Computed values

The reaction Cl* + RuO4 → RuO4Cl* (bound by one of its O in the place of that Cl) on alpha-cristobalite SiO₂(101) with a surface Cl concentration of 4.9 atoms nm⁻² (A = 1.63 nm², P = 10 Pa) was studied in transition-state theory on HSE06-D3(BJ)//r2SCAN+rVV10 (remark: r2SCAN+rVV10 missed its lab check on sticking probabilities; the product can fall back, so it assumes a further step that takes 1 s), where its log₁₀ of the net reaction rate per surface site (s⁻¹) at 150 °C, side reactions ignored equals -16.8, its log₁₀ of the net reaction rate per surface site (s⁻¹) at 250 °C, side reactions ignored equals -15.9, its log₁₀ of the net reaction rate per surface site (s⁻¹) at 350 °C, side reactions ignored equals -15.3 and its log₁₀ of the net reaction rate per surface site (s⁻¹) at 450 °C, side reactions ignored equals -14.8.